Calculated properties

compound, space group, system, functional, remark, result
a free-standing (100) film of 8 cation layers cut from brookite (Pbca) TiO2, -, "indexed on a 9.2 × 5.4 × 5.1 Å cell, bare", HSE06 on r²SCAN+rVV10 geometries, this method missed its lab check; the k-mesh can miss a band edge, ionization energy from the bulk VBM averaged over both surfaces 8.75 eV
hydrolysis of the Si–C bond of SiF₃-CH₃ (a low-k organosilicate cluster model) in aqueous solution, -, "neat H₂O, associative path, 2 added explicit H₂O", ωB97M-V/C-PCM//B3LYP-D4, this method missed its lab check, Δ‡G at 25 °C (greatest increase from the reactants or any preceding local minimum) 162.2 kJ/mol; log10 of the pseudo-first-order Eyring rate constant per bond in s⁻¹ at 25 °C in pure water -15.6
gas-phase dissociative ionization e⁻ + GeHMeCl2 → GeHMeCl + Cl⁺ + 2 e⁻, -, -, CCSD(T)//ωB97X-D3(BJ), not checked against measurements, thermochemical threshold Eth(0 K) 17.11 eV
bare amorphous InGaZnO₄ substrate, -, "Ga atom (bonded to 3 Cl, and to 2 O of the surface) of intact adsorbed GaCl3, adsorbate coverage of 0.86 per nm²", PBEsol ΔSCF on r²SCAN+rVV10 geometries, "its lab check passed, but had no case like this; one small patch, and a learned potential made the glass; partly dissociated, with a bond stretched by over 18%; its calibration, in a metal, may not carry over", "Ga 2p3/2 core-level binding energy (CLBE, from the surface's pre-adsorption vacuum level, aligned to one measured peak) 1123.74 eV"
reaction cyclo[CH(SiCl2)CHCHCHCH]* → cyclo[CH(SiCl)CHCHCHCH]* + Cl* on Si-terminated TiSi(210) (axes b < c < a), -, -, harmonic transition-state theory on r²SCAN+rVV10//rev-vdW-DF2, the same calculation in rev-vdW-DF2 missed its lab check on barriers, "log10 of the forward rate constant in s⁻¹ at 200 °C 11.4; log10 of the forward rate constant in s⁻¹ at 300 °C 11.6; log10 of the forward rate constant in s⁻¹ at 400 °C 11.8; lg(k_rev/s⁻¹) at 300 °C, site-normalised, unit coverages 10.6"
monoclinic ordered In₀.₁₂₅Al₀.₈₇₅N, No. 8, "substitutional iridium on the aluminum site, atomically ordered alloy, substitution at the 4b Wyckoff site, 4 neighbouring N atoms, average site–N distance 1.90 Å", r2SCAN meta-GGA, this charge state isn't settled, Bader charge of the Ir atom in charge state -1 0.48 e; Bader charge of the Ir atom in charge state -2 -0.08 e
monoclinic Ca₂InPt₂, No. 15, "crystal structure from r²SCAN, cell edges b, c, a in order of increasing length", PBEsol + Boltzmann transport with a constant relaxation time, the same calculation in r2SCAN missed its lab check on Hall coefficients for a constant mean free path; the mean Hall coefficient's sign depends on the scattering that is assumed, "ordinary Hall coefficient R0 in the weak-field limit at 295 K, averaged over directions (negative for electron-like carriers) -3.65 ×10⁻¹⁰ m³/C"
oxygen vacancy near the a-Al₂O₃/a-In₃GaZn₂O₈ interface, -, "site in the amorphous In₃GaZn₂O₈ film, 5.4 Å off interface 1, bonds to 3 indium and 1 zinc", r2SCAN meta-GGA, one site in one model; a nearby site is lower; a lower state of another sort isn't counted; not converged with the cell's size; a charge may be bound only by the small cell; a lower structure may be missing; the same calculation in HSE06 missed its lab check, "Hubbard U of the defect level, U_eff, with q = +1 as the middle charge state 0.03 eV"
reaction Al(CH3CH(CH3)O)(N(CH3)2)* → Al(CH3CH(CH3)O)* + N(CH3)2* on Al-terminated γ-TiAl(110), -, -, optB88-vdW//rev-vdW-DF2, the same calculation in rev-vdW-DF2 missed its lab check, activation energy (Ea) relative to the adsorbed reactant state 1.08 eV
the gas-phase dissociative electron attachment e⁻ + FeCl2(CO)2 → FeCl(CO)2⁻ + Cl, -, -, ωB97M-V//ωB97X-D3(BJ), not checked against measurements; spin-contaminated, thermochemical threshold Eth(0 K) 1.66 eV
single gas-phase pair of neutral Ca and Ti atoms, -, "lowest state found, E(AB) − E(A) − E(B)", scalar-relativistic PBE0, not checked against measurements, interaction potential at an internuclear distance of 0.5 Å 902.8 eV; interaction potential at an internuclear distance of 0.6 Å 534.3 eV; interaction potential at an internuclear distance of 0.7 Å 317.5 eV; interaction potential at an internuclear distance of 0.8 Å 188.8 eV; interaction potential at an internuclear distance of 0.9 Å 119.3 eV; interaction potential at an internuclear distance of 1 Å 79.42 eV
cubic carbon (C), No. 227, "tensile loading in the [210] direction, uniaxial stress state", RPBE, the same calculation in r2SCAN missed its lab check; in r2SCAN an instability sets in before the peak, tensile σ_ideal (first true-stress peak) 119.2 GPa
amorphous In-Ga-Zn oxide (In:Ga:Zn = 3:1:2), -, "O atom (bonded to 1 In and 2 Ga at 1.84 to 2.34 Å), defect-free, quenched sample 6", LAK on r²SCAN geometries, such values missed their lab check; a learned potential made the glass, ¹⁷O NMR quadrupolar coupling parameter C_Q 4.16 MHz
the reaction Al(Me-amd)(C2H5)* → Al(Me-amd)* + C2H5* on Al/Sc-terminated Al3Sc(111), -, "Me-amd: N,N'-dimethylacetamidinate", optB88-vdW//rev-vdW-DF2, this method puts whole depositions too far uphill, reaction energy with each species adsorbed separately 0.40 eV
CH₃C on the mixed nickel/silicon-terminated NiSi (111) surface, -, -, optB88-vdW//rev-vdW-DF2, the same calculation in rev-vdW-DF2 missed its lab check, formation energy relative to CH₄(g) and H₂(g) 1.54 eV
"ZrCl₄(ads) on TiN(111) with NH termination, one NH on every next nitrogen lattice site", -, 1.08 intact molecules per nm², r²SCAN+rVV10, an idealized termination, shortest bond from adsorbate Zr to surface N 2.31 Å; d_min(H···Cl) for N-H···Cl hydrogen bonds donated by the surface 2.16 Å; largest change in d(Zr–Cl) from the free to the adsorbed molecule 0.190 Å
NO(ads) → N(ads) + O(ads) on Mo(110) with 10.7 O atoms per nm² preadsorbed, -, 1.12 nm² of surface per periodic cell, r²SCAN+rVV10//rev-vdW-DF2, "the same calculation in rev-vdW-DF2 missed its lab check on clean surfaces' barriers; the layer rearranges into a higher form than its reference, and a lower one may exist; the layer has a lower arrangement that the search missed; the barrier may be too high, as the path starts above the reactants' lowest state; no saddle was found on the path", Ea along the proposed path (from the adsorbed reactant) 0.42 eV; height of the proposed path's energy maximum above the individually adsorbed products 3.80 eV
the gas-phase dissociative ionization e⁻ + NbCl4(NCO) → NbCl4⁺ + NCO + 2 e⁻, -, -, ωB97M-V//ωB97X-D3(BJ), not checked against measurements, thermochemical threshold Eth(0 K) 10.89 eV
wurtzite AlN(0001) capacitor with N-terminated WN(0001) electrodes under short-circuit boundary conditions, -, "ferroelectric: 8 cation layers, single domain, electrodes: NiAs-type WN strained to the ferroelectric, interfaces: abrupt", PBEsol on r²SCAN+rVV10 geometries, the same calculation in r2SCAN+rVV10 missed its lab check; an electrode reconstructed; sensitive to spin; includes any change in the interface's bonding, electron barrier with polarization pointing away from the electrode minus that with it pointing toward the electrode -0.08 eV
adatom of aluminum on the D022 Al₃Ti(110) surface whose top layer is aluminum, -, "non-reconstructed surface, lowest-γ termination", GGA-PBEsol, not checked against measurements; uses lower magnetic states in which it wasn't relaxed, "effective formation energy (stoichiometric bulk reference, 300 °C) 0.23 eV"
Cl_O in amorphous In-Ga-Zn-O (In:Ga:Zn = 1:1:2), -, "O site with Ga–O = 1.88 Å and Zn–O = 2.02, 2.07, 2.08 Å before defect formation", HSE06 hybrid DFT, a learned potential made the glass; not checked against measurements; one site in one model; may include the glass's own relaxation; in a larger cell the conduction band may take its electrons, charge-state transition level (-/+) under the CBM -1.14 eV
(0001)-oriented wurtzite AlN between shorted (111)-oriented platinum electrodes, -, "monodomain ferroelectric 12 cation layers thick, fcc Pt constrained to its in-plane lattice, abrupt interfaces", PBEsol with a finer k-mesh on r²SCAN+rVV10 geometries, the same calculation in r2SCAN+rVV10 missed its lab check; an electrode reconstructed; includes any change in the interface's bonding, electron barrier with polarization pointing away from the electrode minus that with it pointing toward the electrode 0.04 eV
a-In-Zn-O (cation ratio In:Zn = 1:1), -, "O atom (neighbours In at 2.06 Å (which has 5 O), In at 2.14 Å (5 O), In at 2.19 Å (6 O); 3.16 Å from the defect) at an O vacancy (charge 0; the missing O was bonded to 3 In and 1 Zn; nearest metals In at 2.0 Å, In at 2.4 Å, Zn at 2.6 Å, In at 2.8 Å and Zn at 3.4 Å)", HSE06 on r²SCAN geometries, such values missed their lab check; a learned potential made the glass, ¹⁷O NMR quadrupolar coupling parameter C_Q 3.08 MHz; EFG asymmetry parameter η 0.32
dissociative ionization of gaseous W(OH)₄ to W(OH)₃⁺ + OH + 2e⁻ by electron impact, -, -, B2GP-PLYP-D3(BJ)//ωB97X-D3(BJ), not checked against measurements, thermochemical threshold Eth(0 K) 10.68 eV